Si diffusion along the Σ17 (530)[001] symmetric tilt grain boundary in bcc W by r2SCAN meta-GGA (remark: this method missed its lab check) => segregation energy from its most stable site in bulk W (negative if bound) -1.31 eV
cubic Co [No. 225], freestanding 2.94-nm-thick (100)-oriented thin film, 17-atomic-layer-thick film by r2SCAN on rescaled PBEsol geometries (remark: a lower magnetic state may have been missed) => density of states at the Fermi level 0.650 states/(eV atom)
surface reaction HCl(ads) + O(ads) → OH(ads) + Cl(ads) on Si-terminated PtSi(011) (b < a < c setting) by harmonic transition-state theory on RPBE//rev-vdW-DF2 (remark: the surface itself rearranges) => log10 of the forward rate constant in s⁻¹ (200 °C, per site at unit coverages) 8.4, log10 of the forward rate constant in s⁻¹ (300 °C, per site at unit coverages) 9.0, log10 of the forward rate constant in s⁻¹ (400 °C, per site at unit coverages) 9.4, log10 of the backward rate constant in s⁻¹ (300 °C, per site at unit coverages) -10.8
adsorbate-free Mo(110), band of the up-and-down vibration of H bonded to three Mo (mixed with the in-plane vibration of H bonded to three Mo; one mode per cell) at the reacting site after the step NMe2* → MeN=CH2* + H* (earlier: NMe2 is adsorbed alone), 1.1 nm² surface cell by DFT (PBEsol) (remark: not checked against measurements; the product may have lower forms) => infrared intensity (per cell, field normal to the surface) 0.7 km/mol
α-cristobalite SiO2(101) with 4.9 single silanols per nm², etch step (*O)2Si(OH)2 + H2O(g) → (*O)Si(OH)3 + *OH (H2O breaking the Si-O back bond, with a neighbouring group of the surface as the proton's relay; once the site has reacted with 1 H2O), 1.63 nm² cell by HSE06-D3(BJ)//r2SCAN+rVV10 (remark: not checked against measurements) => adsorption energy before reaction (negative if bound) -0.69 eV, reaction energy (from the separated reactants to the product) -0.07 eV, reaction energy (from the separated reactants to the product, at the best site found) -0.29 eV
amorphous In-Ga-Zn-O (In:Ga:Zn = 4:2:3), In atom (neighbours O at 2.08, 2.08, 2.10, 2.18 and 2.26 Å; nearest metal Ga at 3.13 Å; 5.1 Å from the defect) at an O vacancy holding one H (charge 0; as H on metal; the missing O was bonded to 3 In and 1 Zn; nearest metals In at 1.9 Å, In at 2.4 Å, Zn at 2.5 Å, In at 2.6 Å and Zn at 3.6 Å) by r2SCAN meta-GGA (remark: a learned potential made the glass; it may ionize in a larger cell; this form is never the stable one in HSE06) => net s spin on the atom (in its PAW sphere) 0.005 electrons, net p spin on the atom (in its PAW sphere) 0.002 electrons, net d spin on the atom (in its PAW sphere) 0.000 electrons
the reaction MoH2Cp2* → MoH2(cyclo[CCHCHCHCH])(Cp)* + H* on Si-terminated tetragonal MoSi2(112) precovered with 3.6 N(CH3)2 per nm², 1.65 nm² cell by RPBE//rev-vdW-DF2 => energy of the transition state relative to the gas-phase reactant 4.01 eV
bare monoclinic HfO2(001), surface Hf atom (bonded to 5 O, and to N of the adsorbate; 0.8 Å below the adsorbate-free surface's top heavy atom) beside reacted SiH(NMe2)3 (split into C4H13N2Si (on Hf and O) and C2H6N (on Hf)), coverage 0.95 per nm² by r2SCAN on r2SCAN+rVV10 geometries (remark: the surface is metastable, as it has a lower form; other products may be lower) => Bader charge of Hf (ground state) 2.60 e, Bader charge of Hf (with the core hole, counting its charge) 2.70 e
anatase (TiO2), magnesium–hydrogen complex (Mg_Ti–H_i), charge 0, spin 1/2, about Cs symmetry, nucleus: O with 2 Ti at 2.06 Å and 1 Mg at 2.18 Å, with the most spin by HSE06 hybrid DFT (remark: this charge is never the stable one) => net p spin on the atom (in its PAW sphere) 0.708 electrons
an O vacancy in amorphous In2O3 (in cells of 150 atoms) by DD-PBE0 (remark: a learned potential made the glass; leaves out levels buried in the valence band; some of its traps are shallow in r2SCAN, and may ionise in a larger cell) => standard deviation over sites of the filled Kohn-Sham defect level (charge 0) 0.35 eV
zinc-blende GaP [F-43m], vacancy of P, net spin 0 μB at charge -1 and 1 μB at charge -2 by HISS + one-dimensional multiphonon theory with HSE06 coupling (remark: one charge is never the lowest (negative U); such values missed their lab check badly, and real capture can be far faster) => direct multiphonon capture cross-section at 300 K (electron capture at charge -1) 1.5e-17 cm²
Si-O bond breaking by the H3PO4/H3O⁺ pair in the water-solvated Si(CH3)(OH)2-OSiH3 cluster model of a low-dielectric-constant organosilicate, explicit solvation by 3 extra waters, 1 molar etchant in preassociated form, associative channel by r2SCAN-D4/SMD//B3LYP-D4 (remark: this method missed its lab check) => Gibbs energy barrier at 25 °C (largest rise from the reactants or any minimum reached first) 76.6 kJ/mol, log10 of the Eyring rate per bond in s⁻¹ (25 °C, 1 mol/L of preassociated etchant) -0.6
Al2O3/InP(001) stack (In-terminated substrate), P on In's site (charge +2; 0.4 Å into the InP from the interface; nearest its centre are P at 0.0 Å, O at 1.5 Å and O at 1.5 Å) in a stack by PBEsol on HSE06 geometries (remark: atoms' shifts narrowly missed their lab check; one small model of the interface; includes a wider rearrangement of the stack; atoms move off their sites) => initial-state O 1s binding-energy shift caused by the defect (one atom 1.5 Å from the defect's centre, the lower in value of 2 sorts there) 1.04 eV, initial-state O 1s binding-energy shift caused by the defect (one atom 1.5 Å from the defect's centre, the higher in value of 2 sorts there) 1.74 eV, initial-state O 1s binding-energy shift caused by the defect (one atom 1.6 Å from the defect's centre) 2.15 eV, initial-state P 2p binding-energy shift caused by the defect (one atom 2.2 Å from the defect's centre) 0.91 eV, initial-state Al 2p binding-energy shift caused by the defect (one atom 2.9 Å from the defect's centre) 1.18 eV, initial-state In 3d binding-energy shift caused by the defect (one atom 3.0 Å from the defect's centre) 1.18 eV
orthorhombic ordered Mg0.5Zn0.5O [No. 26], tungsten incorporated on the magnesium sublattice (W_Mg), alloy with ordered site occupancies by r2SCAN meta-GGA (remark: the spin is unsure) => local moment on the W atom (charge +1, in its PAW sphere) 2.03 μB
Mn5 cluster on Ir(111), lowest-energy flat-lying configuration by r2SCAN+rVV10 => shortest Mn-Mn distance within the cluster 2.80 Å, shortest distance to a surface Ir atom 2.51 Å, net Bader charge on the cluster 2.88 e, net Hirshfeld spin moment on the cluster 4.6 μB, adhesion energy against the free cluster frozen in this shape (positive if bound) 15.53 eV
aluminum nitride AlN, hafnium–nitrogen complex (Hf_Al–N_i), charge +1, spin 1/2, about C1 symmetry, nucleus: N with 4 Al at 1.86 to 1.90 Å, 3.68 Å from the atom with the most spin, mean of 2 alike by PBEsol on HSE06 geometries => isotropic ¹⁴N hyperfine coupling a 6.00 MHz, axial ¹⁴N hyperfine coupling b (A∥ = a + 2b) 1.98 MHz, quadrupole coupling eQVzz/h of ¹⁴N -0.35 MHz, net spin on the atom (in its Voronoi cell) 0.037 electrons